Simulation summary

When Pm-3m LuMg(100) on Fm-3m MgS(100) is calculated with r²SCAN+rVV10 (remark: this method failed a lab check: work of separation), the work of separation is 1.78 J/m².

When monoclinic Pd5B2(100)/zinc-blende BeTe(110) is calculated with r²SCAN+rVV10 (remark: this method failed a lab check: work of separation), the work of separation is 1.34 J/m².

When Fm-3m NaF(100) on Fm-3m NaCl(100) is calculated with r²SCAN+rVV10, the work of separation is 0.234 J/m², the shortest distance across is 2.62 Å and the interface dipole is -0.369 eV.

We ran r²SCAN+rVV10 on cubic Ir(100)/tetragonal FePd(001), fit 2 and found that its work of separation is 6.76 J/m², its shortest distance across is 2.65 Å and its contact potential is 1.26 eV.

We ran r²SCAN+rVV10 on Fm-3m K2S(110) on Pnna GeAsSe(001) and found that its work of separation is 0.286 J/m², its shortest distance across is 3.07 Å and its interface dipole is -1.05 eV.

We ran r²SCAN+rVV10 on delafossite PtCoO2(0001)/orthorhombic Al4CO4(110) (remark: this method failed a lab check: work of separation) and found that its work of separation is 2.64 J/m².

We ran r²SCAN+rVV10 on zinc-blende ZnTe(110)/tetragonal AlInP2(001) [zincblende (100)] and found that its work of separation is 0.591 J/m², its shortest distance across is 2.29 Å and its interface dipole is 0.405 eV.

We ran r²SCAN+rVV10 on Fm-3m Pb(111) on Fm-3m Th(111) and found that its work of separation is 1.80 J/m², its shortest distance across is 3.45 Å and its contact potential is 0.0789 eV.

When tetragonal Ba2ZrO4(001)/anti-Ruddlesden-Popper Ca4P2O(001) is calculated with r²SCAN+rVV10, the work of separation is 0.763 J/m², the shortest distance across is 2.36 Å and the interface dipole is -2.04 eV.

When cubic RbCl(110)/monoclinic Y2SiO5(20-1), fit 2 is calculated with r²SCAN+rVV10, the work of separation is 0.702 J/m², the shortest distance across is 2.67 Å and the interface dipole is -0.419 eV.

When cubic BaSnO3(100)/tetragonal BaSrTi2O6(110) [perovskite (100)] is calculated with r²SCAN+rVV10, the work of separation is 2.70 J/m², the shortest distance across is 1.99 Å and the interface dipole is -3.23 eV.

We ran r²SCAN+rVV10 on B2 HoRh(111)/hexagonal BN(0001) (remark: this method failed a lab check: work of separation) and found that its work of separation is 0.631 J/m².

When cubic LiCl(100)/tetragonal ZrO2(001), fit 2 is calculated with r²SCAN+rVV10, the work of separation is 0.264 J/m², the shortest distance across is 2.04 Å and the interface dipole is -0.175 eV.

When hexagonal Tm(0001)/hexagonal AlN(10-10), fit 3 is calculated with r²SCAN+rVV10 (remark: this method failed a lab check: work of separation), the work of separation is 2.76 J/m².

When bcc Li(100)/C15 MgCu2(100) is calculated with r²SCAN+rVV10, the work of separation is 1.94 J/m², the shortest distance across is 2.56 Å and the contact potential is -1.24 eV.

We ran r²SCAN+rVV10 on orthorhombic CaTi2O4(001)/tetragonal Si3Ge(210) [diamond structure (310)] (remark: this method failed a lab check: work of separation) and found that its work of separation is 1.84 J/m².

When spinel ZnRh2O4(110)/cubic CdSe(110) is calculated with r²SCAN+rVV10, the work of separation is 1.87 J/m², the shortest distance across is 2.15 Å and the interface dipole is -0.0604 eV.

We ran r²SCAN+rVV10 on rhombohedral CdCl2(0001)/rhombohedral NaNO3(0001) and found that its work of separation is 0.128 J/m², its shortest distance across is 3.11 Å and its interface dipole is -0.0999 eV.

When fcc Pd(111)/B2 HoRh(111) is calculated with r²SCAN+rVV10, the work of separation is 3.73 J/m², the shortest distance across is 2.65 Å and the contact potential is 1.33 eV.

We ran r²SCAN+rVV10 on hcp Os(10-10)/SiC(110) (F-43m) (remark: this method failed a lab check: work of separation) and found that its work of separation is 3.96 J/m².

When hexagonal BeO(10-10)/tetragonal TlSe(110) is calculated with r²SCAN+rVV10, the work of separation is 0.262 J/m², the shortest distance across is 2.96 Å and the interface dipole is -0.118 eV.

When hexagonal Re(10-11)/tetragonal Ni3P(110), fit 2 is calculated with r²SCAN+rVV10, the work of separation is 4.11 J/m², the shortest distance across is 2.38 Å and the contact potential is 0.277 eV.

When P6/mmm LaZn5(0001) on Cmcm ZrGe2(010) is calculated with r²SCAN+rVV10, the work of separation is 2.52 J/m², the shortest distance across is 2.44 Å and the contact potential is 0.499 eV.

When cubic NbN(100)/cubic ZnSe(110) is calculated with r²SCAN+rVV10 (remark: this method failed a lab check: work of separation), the work of separation is 0.819 J/m².